compound, system, theory, EA [eV]
akimotoite (magnesium metasilicate), "(11-20) face, 4.7 Å film", optB88-vdW, 3.21